DFT results

| crystal | symmetry | case | theory | remark | result |
|---|---|---|---|---|---|
| MnCoSrBaO5 | Pmmm, no. 47 | - | LDA+U | - | theoretical band gap 0.00 eV |
| Sn2GeSiO8 | Cmmm | neutral Sn vacancy, 24-atom cell | GGA-PBEsol | doubtful: the moment doesn't fit the electron count, so bands are partly filled on this k-mesh | net spin magnetic moment per cell 2.146 Bohr magnetons; largest local spin magnetic moment μ_spin 0.624 Bohr magnetons |
| orthorhombic NiGe | - | - | GGA-PBEsol | doubtful: it includes the strain energy of another functional's geometry | formation enthalpy -0.36 eV atom⁻¹ |
| HfZrN2 | P4/mmm | O substituting for N (next to 4 Hf and 2 Zr), 1 in 16 | SevenNet-l3i5 (machine-learned potential) | - | energy of substitution -1.34 eV |